Simulation summary

Within HSE, the point defect La_Zr in HfZrO₄ in Pc (polar orthorhombic phase, Hf and Zr in alternate (001) planes, charge +1, spin 1, about C1 symmetry, nucleus: O with 1 O at 2.08 Å, 1 Hf at 2.09 Å, 1 Zr at 2.13 Å and 1 La at 2.31 Å, 5.24 Å from the atom with the most spin) (remark: a lower, rearranged state exists; the defect's images may have set the spin's place) is found to have an isotropic ¹⁷O hyperfine coupling a of -29.8 MHz, an axial ¹⁷O hyperfine coupling b (A∥ = a + 2b) of -43.8 MHz, a quadrupole coupling eQVzz/h of ¹⁷O of -9.08 MHz, a field-gradient asymmetry η of 0.38, a net spin on the atom (in its Voronoi cell) of 0.534 electrons and a net s spin on the atom (in its PAW sphere) of 0.011 electrons.

A C atom (in C2H5; bonded to 3 H and C; one of 2 alike) of reacted AlEt3 (split into C2H5Al (on O) and 2 × C2H5 (on Al)) on bare α-Al2O3(0001) (coverage 0.73 per nm²) was studied in r²SCAN ΔSCF on r²SCAN+rVV10 geometries (remark: not checked against measurements; other products may be lower), where its core-level C 1s binding-energy shift (relative to C bonded to 3 H and C in gaseous AlEt3) equals -1.64 eV, its initial-state part of the C 1s shift (relative to C bonded to 3 H and C in gaseous AlEt3) equals -0.77 eV and its final-state (screening) part of the C 1s shift (relative to C bonded to 3 H and C in gaseous AlEt3) equals -0.87 eV.

Within PBEsol (partly with r²SCAN force constants) + T-matrix and Boltzmann transport, the point defect Te_C in zinc blende SiC (charge state +2, free-carrier scattering neglected) (remark: the same calculation in r2SCAN missed its lab check on dopants that give free carriers; the defect's scattering is probably a little low; may not be converged in the phonon mesh) is found to have a lattice thermal conductivity at 300 K (1e17 defects/cm³) of 477 W/(m K), a lattice thermal conductivity at 300 K (1e18 defects/cm³) of 445 W/(m K), a lattice thermal conductivity at 300 K (1e19 defects/cm³) of 343 W/(m K) and a lattice thermal conductivity at 300 K (1e20 defects/cm³) of 163 W/(m K).

Within r²SCAN+SOC + Boltzmann transport with a constant mean free path, KCu₄As₂ in R3̄m (r2SCAN-relaxed structure) (remark: the same calculation in r2SCAN missed its lab check; the mean Hall coefficient's sign depends on the scattering that is assumed; so anisotropic that a polycrystal's value can lie far from the mean; numerically unsure, as it hardly conducts in one direction) is found to have an ordinary weak-field Hall coefficient at 295 K (negative if electron-like) (field along a) of 16.9 ×10⁻¹⁰ m³/C, an ordinary weak-field Hall coefficient at 295 K (negative if electron-like) (field along c) of 5.14 ×10⁻¹⁰ m³/C and an ordinary weak-field Hall coefficient at 295 K (negative if electron-like) (averaged over directions) of 13.0 ×10⁻¹⁰ m³/C.

A C atom (in C12H34N4Zr; bonded to 3 H and C; C-C 1.52 Å) of reacted Zr(NEtMe)4 (turned into C12H34N4Zr (with H2 from the slab, on O)) on α-cristobalite SiO₂(101) surface with 4.9 single silanol groups per nm² (coverage 0.61 × 10¹⁴ cm⁻²) was studied in PBEsol ΔSCF on r²SCAN+rVV10 geometries (remark: not checked against measurements; other products may be lower), where its core-level C 1s binding-energy shift (relative to C bonded to 3 H and C in gaseous Zr(NEtMe)4) equals 0.49 eV.

The reaction [C4H9S]* + Ru(tmm)(CO)3 → [C4H9S]Ru(tmm)(CO)2* + CO (Ru(tmm)(CO)3 = tricarbonyl(trimethylenemethane)ruthenium) at a full inhibitor layer of butanethiol (bound by BuSH + OH* → C4H9S* + H2O; 3.0 per nm²), less one molecule per cell, on hydroxylated ZrO₂(1̄11) in the monoclinic phase, with 4.5 bridging OH/nm² (lateral cell area: 1.33 nm²) was studied in r²SCAN+rVV10 (remark: not checked against measurements), where its reaction energy (from the separated reactants to the adsorbed products) equals -0.16 eV and its reaction energy (from the separated reactants to the separated products) equals -0.03 eV.

the gas-phase addition of N₂H₄ to RuO₄ to form RuO₃(NH₂NH)(OH) was studied in ωB97M-V//ωB97X-D3(BJ) (remark: not checked against measurements; a species has a lower, rearranged form), where its reaction enthalpy at 298 K equals 9.0 kJ/mol, its Gibbs energy of reaction at 100 °C and 1 bar equals 62.2 kJ/mol, its Gibbs energy of reaction at 200 °C and 1 bar equals 76.4 kJ/mol, its Gibbs energy of reaction at 300 °C and 1 bar equals 90.2 kJ/mol and its Gibbs energy of reaction at 400 °C and 1 bar equals 103.7 kJ/mol.

Within harmonic transition-state theory on r²SCAN+rVV10//rev-vdW-DF2, *CH₂OH → *CHOH + *H over Mo(110) (remark: the same calculation in rev-vdW-DF2 missed its lab check on barriers) is found to have a log10 of the forward rate constant in s⁻¹ (200 °C) of 6.9, a log10 of the forward rate constant in s⁻¹ (300 °C) of 8.0, a log10 of the forward rate constant in s⁻¹ (400 °C) of 8.8 and a log10 of the backward rate constant in s⁻¹ (300 °C, per site at unit coverages) of 4.9.

SrNiGe in Pnma (after r2SCAN structural relaxation, unit cell with b < a < c) was studied in LAK + Boltzmann transport with a constant relaxation time (remark: the same calculation in r2SCAN missed its lab check on Hall coefficients for a constant mean free path; so anisotropic that a polycrystal's value can lie far from the mean), where its ordinary weak-field Hall coefficient at 295 K (negative if electron-like) (field along a) equals -0.632 ×10⁻¹⁰ m³/C, its ordinary weak-field Hall coefficient at 295 K (negative if electron-like) (field along b) equals -1.25 ×10⁻¹⁰ m³/C, its ordinary weak-field Hall coefficient at 295 K (negative if electron-like) (field along c) equals -3.48 ×10⁻¹⁰ m³/C and its ordinary weak-field Hall coefficient at 295 K (negative if electron-like) (averaged over directions) equals -1.78 ×10⁻¹⁰ m³/C.

Within transition-state theory on rev-vdW-DF2//r²SCAN+rVV10, the reaction HfCl4 → HfCl3* + Cl* at a full inhibitor layer of (dimethylamino)trimethylsilane (bound by SiMe3(NMe2) → SiC3H9* + C2H6N*; 1.3 per nm²) on bare C54-TiSi2(001) (1.57 nm² cell, gas at 10 Pa) (remark: not checked against measurements; from a constrained structure, not a true saddle; the inhibitors move aside, over an unknown barrier; the slab has a lower form; the top may be a constrained point on the way into the layer; with estimated vibrations) is found to have a log10 of the rate constant of the reaction from the adsorbed state in s⁻¹ (250 °C) of 10.7.

An O atom (bonded to 2 In, 1 Ga and 1 Zn; to 1 In, 1 Ga and 1 Zn without the defect; 3.17 Å from the defect) at interstitial H (charge -1; as a hydroxyl; nearest metals In at 2.7 Å, In at 2.8 Å, In at 2.9 Å, Ga at 2.9 Å and Zn at 3.1 Å) in amorphous In-Ga-Zn oxide (In:Ga:Zn = 3:1:1) was studied in r²SCAN (remark: such values missed their lab check; a learned potential made the glass; it may ionize in a larger cell; metals trap two of the electrons, and in HSE06 such forms are almost never as stable as charge +1; includes a lasting rearrangement of the glass; the sign means little, as η is near 1), where its quadrupole coupling C_Q of ¹⁷O equals 3.75 MHz and its field-gradient asymmetry η equals 0.99.

the P-doped (213̄1) twin boundary in hcp Ru (interstitial occupancy, solute areal density of 1.07×10¹⁴ cm⁻²) was studied in LAK + Landauer transport (remark: the same calculation in r2SCAN missed its lab check on pure metals' clean boundaries; may not be converged), where its specific resistance added to the clean boundary's equals -0.001 fΩ m², its specific resistance equals 0.777 fΩ m², its mean electron reflection probability equals 54.2 % and its Landauer conductance per area equals 0.6970 ×10¹⁵ S/m².

Within HISS, O_i in a melt-quenched a-InGaZnO₄ model, dT/dt = -3 K/ps during the quench (at a site where it rests at charge 0 as a peroxide ion, with O bonded to Ga at 1.89 Å, Zn at 2.01 Å, Ga at 2.27 Å, and O bonded to Ga at 1.96 Å, Zn at 2.26 Å) (remark: a learned potential made the glass; not checked against measurements, and a related check on crystals missed; one site in one model) is found to have a transition level below conduction band (0/-2) of 1.53 eV and a transition level above valence band (0/-2) of 1.96 eV.

A freestanding 0.57-nm-thick (110)-oriented thin film of CuAl₂ in I4/mcm (5 atomic planes, both surfaces truncated at the Al plane 1.35 Å above the next Al plane, ordered array of 4.9 H adatoms per nm² on the upper surface) was studied in PBEsol on rescaled r²SCAN geometries (remark: this method missed its lab check on elements' work functions), where its work function (mean of the top and bottom faces) equals 4.45 eV.

Within r²SCAN+rVV10, a Cl atom (in Cl2MoO; bonded to Mo, and to 2 W of the surface) of the adsorbed product of the step MoO2Cl2 → MoOCl2* + O* on bare W(110) (coverage 0.88 per nm²) (remark: the product may have lower forms) is found to have a bond length Cl-Mo of 2.69 Å, a shortest bond length Cl-W (to the surface) of 2.55 Å, a longest bond length Cl-W (to the surface) of 2.65 Å and a height above the adsorbate-free surface's top heavy atom of 2.2 Å.

Within PBEsol ΔSCF on r²SCAN+rVV10 geometries, a surface Hf atom (bonded to 6 O, and to N of the adsorbate; 1.3 Å below the adsorbate-free surface's top heavy atom; one of 2 alike) beside the adsorbed product of the step SiMe3(NMe2) → SiMe3* + NMe2* on clean (1̄11) face of HfO₂ in the monoclinic phase (coverage 0.76 × 10¹⁴ cm⁻²) (remark: its lab check passed, but had no case like this; the product may have lower forms; less sure for a transition metal in a compound) is found to have a core-level Hf 4f7/2 binding-energy shift (relative to the substrate's own line) of -0.08 eV.

A Ga atom (with a share of the trapped electrons; neighbours O at 1.83, 1.93 and 1.94 Å; nearest metal Ga at 2.58 Å; 1.51 Å from the defect) at an O vacancy (charge 0; the missing O was bonded to 3 Ga; nearest metals Ga at 1.4 Å, Ga at 1.5 Å, Ga at 2.1 Å, Ga at 3.2 Å and Ga at 3.3 Å) in amorphous Ga-Zn oxide (Ga:Zn = 5:1) was studied in LAK on r²SCAN geometries (remark: such values missed their lab check; a learned potential made the glass), where its quadrupole coupling C_Q of ⁷¹Ga equals -23.5 MHz and its field-gradient asymmetry η equals 0.46.

Within HSE06 (relaxed in HSE06), molecular O₂ trapped interstitially in an amorphous In/Ga/Zn oxide, In:Ga:Zn = 5:1:3 (void-adjacent site average) (remark: a learned potential made the glass; not checked against measurements, and a related check on crystals missed; the sites that gave a value needn't be typical) is found to have a transition level below conduction band (0/-2) of 0.33 eV.

Within optB88-vdW//rev-vdW-DF2, the H₂O(a) + O(a) → 2 OH(a) step on the CoSi(100) slab with both Co and Si in the terminating layer (remark: the same calculation in rev-vdW-DF2 missed its lab check; a lower minimum lies just before the saddle) is found to have an activation barrier from the separately adsorbed reactants of 0.06 eV.

Within RPBE, the asymmetric 40.5° grain boundary (5 -14 3)/(-5 -13 6) (Σ23) in CsCl-type ScAl (remark: not checked against measurements; may depend on the cell's size) is found to have a grain boundary energy of 0.6 J/m².

The point defect Rhᵢ in beta-Si₃N₄ (energetically preferred configuration in each charge state) was studied in HSE (remark: not checked against measurements), where its relaxation volume (charge +1, Fermi level at the valence band top) equals 2.9 Å³ and its relaxation volume (charge +1, Fermi level at the conduction band bottom) equals 5.1 Å³.

decomposition of adsorbed CCN to adsorbed CN and adsorbed atomic carbon on Ni/Si-terminated NiSi(111) was studied in rev-vdW-DF2 (remark: not checked against measurements; the surface itself rearranges), where its reaction energy (each species adsorbed separately) equals 0.81 eV.

The removal of one surface atom as SiF4(g) on Si(100) 2×1 with both atoms of every dimer bearing one H, after 5.1 HF per nm² have adsorbed (lateral cell area of 1.18 nm²) was studied in r²SCAN+rVV10 (remark: not checked against measurements; a rebuilt layer, which a real surface needn't reach; an upper bound), where its removal energy (at the easiest site found, with any ligands taken from the surface) equals 1.08 eV.

The vacancy-mediated Mo self-diffusion jump in Mo₅Si₃ in I4/mcm (migration between symmetry-equivalent Mo sites at Wyckoff position 16k, jump length 2.86 Å, vector (0, 0.15, -0.5) in lattice coordinates) was studied in GGA-PBEsol (remark: not checked against measurements), where its energy barrier equals 2.86 eV.

Within PBEsol + Boltzmann transport with a constant mean free path, Nb₂Be₁₇ in R3̄m (r2SCAN-relaxed structure) (remark: not checked against measurements) is found to have a transverse orbital magnetoresistance Δρ/ρ (averaged over three axes, with field times mean free path at 100 T nm) of 1.8 %, a transverse orbital magnetoresistance Δρ/ρ (averaged over three axes, with field times mean free path at 1000 T nm) of 46 %, a longitudinal orbital magnetoresistance Δρ/ρ (averaged over three axes, with field times mean free path at 100 T nm) of 1.2 % and a longitudinal orbital magnetoresistance Δρ/ρ (averaged over three axes, with field times mean free path at 1000 T nm) of 34 %.

An O atom (bonded to Mo) of intact adsorbed MoO2Cl2 on clean Ir(111) (coverage 0.98 × 10¹⁴ cm⁻²) was studied in r²SCAN ΔSCF on r²SCAN+rVV10 geometries (remark: not checked against measurements; partly dissociated, with a bond stretched by over 18%; at best metastable, as a reacted form is lower), where its core-level O 1s binding-energy shift (relative to O bonded to Mo in gaseous MoO2Cl2, after adding the adsorbate-free surface's work function) equals -3.35 eV, its initial-state part of the O 1s shift (relative to O bonded to Mo in gaseous MoO2Cl2, after adding the adsorbate-free surface's work function) equals -0.48 eV and its final-state (screening) part of the O 1s shift (relative to O bonded to Mo in gaseous MoO2Cl2, after adding the adsorbate-free surface's work function) equals -2.87 eV.

Li on Ga's site in wurtzite GaN in P63mc (charge +1, spin 3/2, about Cs symmetry, nucleus: Ga with 4 N at 1.92 to 1.95 Å, 1.95 Å from the atom with the most spin, mean of 4 alike) was studied in PBEsol on HSE06 geometries (remark: a lower, rearranged state exists; the ground state is unsure), where its quadrupole coupling eQVzz/h of ⁶⁹Ga equals 8.78 MHz and its net spin on the atom (in its Voronoi cell) equals 0.000 electrons.

the aqueous cleavage of the Si-O bond of Si(CH2Cl)(OH)2-OSiH3 (a cluster model of a low-k film or a silane's monolayer) by water (3 further explicit waters, in pure water, associative path) was studied in ωB97M-V/C-PCM//B3LYP-D4 (remark: this method missed its lab check; in ωB97M-V/SMD it lies below a neighboring minimum, so is no barrier from that side), where its Gibbs energy of the first transition state relative to the separated reactants (Si-O forms and 2 H transfers, 25 °C) equals 94.0 kJ/mol, its Gibbs energy of the second transition state relative to the separated reactants (H transfer, 25 °C) equals 83.7 kJ/mol and its Gibbs energy of the third transition state relative to the separated reactants (Si-O breaks, 25 °C) equals 78.0 kJ/mol.

Within ωB97M-V/SMD//B3LYP-D4 with no outer waters, the uncharged aqueous species [PtCl₄(H₂O)₂] (geometry: octahedral, multiplicity: 1) is found to have a HOMO energy of -10.474 eV, a LUMO energy (may be a diffuse state) of -1.670 eV, a continuum solvation energy of -142.9 kJ/mol and a dipole moment of 14.37 D.

Within PBEsol on r²SCAN+rVV10 geometries, SrTiO₃ perovskite ((110) film clamped to the lattice of SrNbO3, space group Cc, pseudocubic axes a ≤ b) (remark: not checked against measurements) is found to have a mean Born effective charge of Sr along a of 2.54 e, a mean Born effective charge of Sr along b of 2.54 e, a mean Born effective charge of Sr along c of 2.60 e, a mean Born effective charge of Ti along a of 6.58 e, a mean Born effective charge of Ti along b of 6.58 e and a mean Born effective charge of Ti along c of 5.86 e.

Within r²SCAN+rVV10, CF3COOH adsorbed on TiN(111), with a full layer of NH in the places of the next N (coverage 1.08 per nm², intact) (remark: an idealized termination) is found to have a shortest hydrogen bond (O-H···N, from the adsorbate's H to the acceptor) of 1.67 Å, a largest change in O-H bond length on adsorption of 0.063 Å, a largest change in C-O bond length on adsorption of -0.024 Å and a largest change in C-F bond length on adsorption of 0.003 Å.

Within r²SCAN+rVV10, polar orthorhombic (Pca21) ZrO2 with Ge on 6.25% of the cation sites ((111) film at -1% biaxial strain, one quasi-random Zr30Ge2O64 cell, uniform polarization reversal with oxygen crossing the cation planes, through Pbcm) is found to have a mean travel of the anions relative to the cations of 0.780 Å and an effective charge of an anion over its travel of -2.03 e.